Calculated properties

DFT-HSE06 gives β-tellurium monoiodide a calculated energy band gap of 1.26 eV. When it is measured, the band gap is 0.78 eV (β, single crystal, thermal gap from conductivity, electrical conductivity vs temperature). HSE06, on the structure from r2SCAN, of the electrons alone, at long wavelengths predicts that LiTaF6 (R-3) has a refractive index n (HSE06) of 1.437 and a birefringence Δn calculated with HSE06 of 0.001. DFT-PBEsol gives rhombohedral strontium subnitride (R$\bar{3}$m) an E$_{form}$ of -0.62 eV atom⁻¹. r2SCAN+rVV10 gives hexagonal Nd$_{3}$ZrSb$_{5}$ (P6$_{3}$/mcm) (remark: 4f moments left out) a total magnetic moment per atom of 0.00 μB/atom. DFT-HSE06 gives rhombohedral Ca$_{3}$PN (R$\bar{3}$c) a calculated energy band gap of 1.90 eV. DFT-HSE06 gives monoclinic ScICl$_{4}$ (C2/c) a calculated energy band gap of 2.87 eV. DFT-HSE06 gives CaCO3 (R32) a calculated energy band gap of 7.05 eV. r2SCAN+rVV10 predicts that orthorhombic Tl$_{2}$PoO$_{3}$ (Pnma) has a calculated energy band gap of 1.91 eV. DFT-r2SCAN predicts that hexagonal Sc$_{7}$Zr$_{3}$Si$_{6}$ (P$\bar{6}$2m) has a cell volume per atom of 19.4 Å3/atom. DFT-r2SCAN gives tetragonal CuBe$_{2}$AlB$_{2}$ (P$\bar{4}$m2) an E$_{form}$ of 0.09 eV atom⁻¹. G₀W₀@r2SCAN predicts that anti-PbCl2-type caesium selenide has a smallest direct energy gap from single-shot GW with r²SCAN orbitals and eigenvalues of 3.78 eV and a direct QP gap minus fundamental QP gap (G_0W_0 from r2SCAN) of 0.00 eV. DFT-PBEsol predicts that Y2CoRuGa (Imm2) has a total magnetic moment per atom of 0.00 μB/atom. r2SCAN+rVV10 gives cubic Sc$_{3}$AlO (Pm$\bar{3}$m) a ρ of 3.56 g/cm3, a decomposition energy ΔE$_{d}$ (compound minus competing phases) of -43 meV/atom, a crystal binding energy relative to isolated atoms of 5.44 eV atom⁻¹ and a DOS at the Fermi level of 0.63 per eV per atom. r2SCAN+rVV10 gives monoclinic Sc$_{2}$HfSe$_{4}$ (P2/m) a cell volume per atom of 22.0 Å3/atom. DFT-HSE06 predicts that monoclinic PbTaF$_{7}$ (P2$_{1}$/m) has an ε$_{inf}$ of 2.65, a minimum optical phonon frequency at q = 0 of 36 cm⁻¹ and a highest Γ-point phonon frequency including LO–TO splitting of 664 cm⁻¹. DFT-HSE06 gives SrCo4Si2P10 (Pnnm) a calculated E$_{g}$^dir of 0.16 eV. DFT-r2SCAN predicts that orthorhombic RbCuS (Cmcm) has a clamped-ion permittivity ε$_{∞}$ computed with the r2SCAN functional of 4.05. r2SCAN+rVV10 predicts that orthorhombic CsYCdTe$_{3}$ (Cmcm) has a cell volume per atom of 37.0 Å3/atom. DFT-r2SCAN predicts that triclinic Na$_{2}$H$_{4}$Te$_{2}$O$_{7}$ (P$\bar{1}$) has a total magnetic moment per atom of 0.00 μB/atom. DFT-HSE06 predicts that cubic indium(I) tetrafluoroborate (F$\bar{4}$3m) has a calculated E$_{g}$^dir of 5.54 eV. DFT-r2SCAN gives tetragonal LaRh$_{2}$Si$_{2}$ (I4/mmm) a ρ$_{ph}$(300 K) along the most conductive axis of 15.52 μΩ cm, a maximum-to-minimum directional resistivity ratio of 2.14, an electrical resistivity due to phonon scattering at 77 K, calculated with Ziman's formula and the r2SCAN functional of 3.24 μΩ cm, a r2SCAN relative temperature coefficient of the electron-phonon resistivity, d(ln ρ)/dT, at 300 K of 0.38 % per K, an electron transport lifetime τ$_{tr}$ at 300 K (Drude model, r2SCAN) of 12.1 fs and a Drude plasma frequency calculated with r2SCAN of 4.10 eV. DFT-r2SCAN gives cubic Ca$_{3}$AlN (Pm$\bar{3}$m) an electrical resistivity due to phonon scattering at 300 K in the direction of highest conductivity, calculated with r²SCAN of 27.76 μΩ cm, a resistivity anisotropy ρ$_{max}$/ρ$_{min}$ (r2SCAN) of 1, a phonon-limited electrical resistivity at 77 K from the Ziman formula of 3.78 μΩ cm, a r2SCAN relative temperature coefficient of the electron-phonon resistivity, d(ln ρ)/dT, at 300 K of 0.372 % per K, an electron transport lifetime τ$_{tr}$ at 300 K (Drude model, r2SCAN) of 12.7 fs and a Drude plasma frequency calculated with r2SCAN of 3.73 eV. r2SCAN, from the Fermi surface gives cubic ScTa$_{3}$C$_{4}$ (Pm$\bar{3}$m) an average plasma frequency of 6.36 eV. r2SCAN+rVV10 predicts that monoclinic Cd$_{5}$Te$_{4}$Cl$_{2}$ (C2/c) has a ρ of 5.44 g/cm3 and a crystal binding energy relative to isolated atoms of 2.50 eV atom⁻¹.